{"compound": "Mn2CuGa4", "space_group": "I4/mmm", "method": "r²SCAN", "compression modulus [GPa]": 93}